Simulation summary

formula, case, theory, remark, transition-state energy relative to the isolated neutral passivated site and gas-phase H₂O [eV]
dangling bond on a Si atom bound to one other Si and two O atoms in the vicinity of the SiO₂ interface on (110) Si₀.₇₅Ge₀.₂₅ pseudomorphic to Si, "1.4 Å into the amorphous SiO2 from interface 1, total charge 0, reaction: Si-F + H2O → Si-OH + HF", r²SCAN, "one path at one site in one model; an end point may not be fully relaxed; more than one step, with one saddle converged; not checked against measurements", 1.09